Simulation summary

DFT (PBE) run on triclinic Hf1 S1 Se3 Sn1 (No. 1) finished: ΔH_mix relative to HfSnS4 (Pc) and HfSnSe4 (Pc) = 9.647 meV per atom